First-principles data

compound	symmetry	system	theory	E_form [eV]
trigonal Mg3NbCo8	P3m1, trigonal	neutral Co_Mg (next to 12 Co, 3 Mg and 1 Nb), 36-atom supercell, referenced to the pure elements	PET-OMat-S (machine-learned potential)	0.70
YRhPtSi2	I-4m2	neutral Si-on-Rh antisite, 25-atom cell, from the pure elements	PET-MAD-S 1.6 (machine-learned potential)	2.14
hexagonal BaPt4Al6	P-6m2, hexagonal	neutral V_Pt (8-fold site), 33-atom supercell, referenced to the pure elements	DFT (PBEsol)	2.85
monoclinic Co6PtNi2Al3	C2/m, monoclinic	neutral V_Ni, 24-atom supercell, referenced to the pure elements	DFT (PBEsol)	1.97